When the reaction [C4H9S]* + Mo(PhEt)2 → [C4H9S]Mo(PhEt)* + PhEt (Mo(PhEt)2 = bis(ethylbenzene)molybdenum) at a full inhibitor layer of butanethiol (bound by BuSH → C4H9S* + ½ H2; 6.1 per nm²) on clean W(110) (1.48 nm² periodic slab, gas held at 10 Pa) is calculated with transition-state theory on optB88-vdW//r2SCAN+rVV10 (remark: not checked against measurements; a structure isn't fully relaxed; from a constrained structure, not a true saddle; its electronic state is in doubt; the final products' energy is unknown; with estimated vibrations), the log10 of the net rate per site in s⁻¹, ignoring competing reactions (150 °C) is -109.9, the log10 of the net rate per site in s⁻¹, ignoring competing reactions (250 °C) is -89.5 and the log10 of the net rate per site in s⁻¹, ignoring competing reactions (350 °C) is -75.5.
We ran transition-state theory on rev-vdW-DF2//r2SCAN+rVV10 on H2O adsorbed on a full inhibitor layer of thiophene (bound by thiophene → C4H3S* + ½ H2; 4.7 per nm²) on clean Cu(111) (1.48 nm² periodic slab, gas held at 10 Pa) (remark: r2SCAN+rVV10 missed its lab check on layers' densities and losses; includes a rearrangement of the surface; the reference surface relaxed to a lower form) and found that its log10 of the equilibrium fractional coverage by the intact molecule, ignoring reactions (250 °C) is -9.0.